GeSi3C3Sn [P3m1], (11-20) surface, 6.7 Å film; PBE (remark: doubtful: it includes the strain energy of another functional's geometry); surface energy γ: 0.8 J m-2
ordered Sc0.5In0.5N (110) surface [P4/mmm], film thickness 6.8 Å; r²SCAN; surface energy γ: 1.1 J m-2
B2 AlIr (110) surface, film thickness 6.3 Å; PBE (remark: doubtful: it includes the strain energy of another functional's geometry); surface energy γ: 1.9 J m-2
ordered Sc0.75Al0.25N (010) surface [C2/m], film thickness 4.6 Å; PBEsol; surface energy γ: 3.1 J m-2
V4Ta (110) surface [C2/m], film thickness 4.1 Å; PBEsol (remark: doubtful: it includes the strain energy of another functional's geometry); surface energy γ: 2.8 J m-2
TiVO4 [I-4m2], (100) surface, 5.6 Å film; r²SCAN (remark: doubtful: it includes the strain energy of another functional's geometry); surface energy γ: 0.6 J m-2
LuNaO2 (001) surface [I41/amd], film thickness 5.0 Å; MACE-MPA-0 (machine-learned potential); surface energy γ: 1.0 J m-2
monoclinic KO3Cl (010) surface [P21/m], film thickness 16.8 Å; PET-MAD-S 1.6 (machine-learned potential); surface energy γ: 0.2 J m-2
rock-salt KCl [Fm-3m], (001) surface, 9.4 Å film; PBEsol; surface energy γ: 0.1 J m-2 [experiment: surface energy = 0.11 J/m² (single crystal, (001) face, 298 K, in air, cleavage)]
argutite (germania), (001)-oriented surface, film thickness 7.2 Å; r²SCAN (remark: doubtful: it includes the strain energy of another functional's geometry); surface energy γ: 2.5 J m-2
reidite (zirconium orthosilicate), (001)-oriented surface, film thickness 8.0 Å; LDA (remark: doubtful: it includes the strain energy of another functional's geometry); surface energy γ: 1.4 J m-2
L10 NiCo (110) surface, film thickness 5.1 Å; PBEsol; surface energy γ: 2.8 J m-2
TiZrC (11-20) surface [R3m], film thickness 6.4 Å; PBEsol; surface energy γ: 2.8 J m-2
TiSi2-type titanium digermanide (010) surface, film thickness 6.4 Å; PBEsol; surface energy γ: 1.5 J m-2
CsCl-type RuSi [Pm-3m], (110) surface, 8.3 Å film; PBEsol (remark: doubtful: it includes the strain energy of another functional's geometry); surface energy γ: 2.0 J m-2
NiScSi (010) surface [Pnma], film thickness 4.0 Å; PET-OMat-S (machine-learned potential); surface energy γ: 1.7 J m-2